Calculated properties

Calculations on one P atom on free-standing monolayer h-BN, single B vacancy with 3 rim atoms replaced by O with transition-state theory on rev-vdW-DF2 on r2SCAN+rVV10 geometries (remark: not checked against measurements; bonds of the sheet break open; the atom probably desorbs more easily than it passes; assumes that the spin changes freely; rough, by a factor of ten or more; no tunnelling) yield a log10 of the jump frequency in s⁻¹ from the landing site over the through-membrane barrier at 25 °C of -22.7 and a log10 of the jump frequency in s⁻¹ from the landing site over the through-membrane barrier at 400 °C of -4.3. Calculations on one H2O molecule on free-standing graphene with a four-atom hole (one C and its three neighbours) with transition-state theory on rev-vdW-DF2 on r2SCAN+rVV10 geometries (remark: not checked against measurements; assumes that the spin changes freely; rough, by a factor of ten or more; no tunnelling) yield a base-10 logarithm of the membrane-crossing rate per opening in s⁻¹ from the gas phase at 1 bar and 25 °C of -48.8 and a base-10 logarithm of the membrane-crossing rate per opening in s⁻¹ from the gas phase at 1 bar and 400 °C of -19.0. Calculations on one HF molecule on pristine freestanding 1L InSe with transition-state theory on RPBE-D3(0) on r2SCAN+rVV10 geometries (remark: not checked against measurements; bonds of the sheet break open; the molecule splits and forms again on the way; rough, by a factor of ten or more; no tunnelling) yield a base-10 logarithm of the membrane-crossing rate per opening in s⁻¹ from the gas phase at 1 bar and 25 °C of -22.6 and a base-10 logarithm of the membrane-crossing rate per opening in s⁻¹ from the gas phase at 1 bar and 400 °C of -7.2. Calculations on one N atom on free-standing monolayer 1H-MoS2 with a double S vacancy spanning both faces at minimum separation with transition-state theory on r2SCAN+rVV10 (remark: not checked against measurements; bonds of the sheet break open; only between two bound sites, not for getting free; leaving the opening costs more; rough, by a factor of ten or more; no tunnelling) yield a log10 of the jump frequency in s⁻¹ from the landing site over the through-membrane barrier at 25 °C of 8.1, a log10 of the attempt frequency in s⁻¹ for penetrating the sheet from the landing site, 25 °C of 13.2, a log10 of the jump frequency in s⁻¹ from the landing site over the through-membrane barrier at 400 °C of 10.9 and a log10 of the attempt frequency in s⁻¹ for penetrating the sheet from the landing site, 400 °C of 13.1. Calculations on one F atom on free-standing graphene with a divacancy whose 4 rim atoms are replaced by N with transition-state theory on RPBE-D3(0) on r2SCAN+rVV10 geometries (remark: not checked against measurements; the atom probably desorbs more easily than it passes; rough, by a factor of ten or more; no tunnelling) yield a log10 of the jump frequency in s⁻¹ from the landing site over the through-membrane barrier at 25 °C of -25.7 and a log10 of the jump frequency in s⁻¹ from the landing site over the through-membrane barrier at 400 °C of -4.4. With transition-state theory on r2SCAN+rVV10, we obtain for one Cl atom on free-standing monolayer h-BN with a single B vacancy whose 3 rim atoms are replaced by O (remark: not checked against measurements; bonds of the sheet break open; the atom probably desorbs more easily than it passes; rough, by a factor of ten or more; no tunnelling) a log10 of the jump frequency in s⁻¹ from the landing site over the through-membrane barrier at 25 °C of -48.0, a log10 of the attempt frequency in s⁻¹ for penetrating the sheet from the landing site, 25 °C of 10.7, a log10 of the jump frequency in s⁻¹ from the landing site over the through-membrane barrier at 400 °C of -15.2 and a log10 of the attempt frequency in s⁻¹ for penetrating the sheet from the landing site, 400 °C of 10.8. Calculations on one F atom on free-standing monolayer 1H-WSe2 with a double Se vacancy spanning both faces at minimum separation with transition-state theory on r2SCAN+rVV10 (remark: not checked against measurements; bonds of the sheet break open; only between two bound sites, not for getting free; leaving the opening costs more; rough, by a factor of ten or more; no tunnelling) yield a log10 of the jump frequency in s⁻¹ from the landing site over the through-membrane barrier at 25 °C of -23.3, a log10 of the attempt frequency in s⁻¹ for penetrating the sheet from the landing site, 25 °C of 12.9, a log10 of the jump frequency in s⁻¹ from the landing site over the through-membrane barrier at 400 °C of -3.1 and a log10 of the attempt frequency in s⁻¹ for penetrating the sheet from the landing site, 400 °C of 12.9.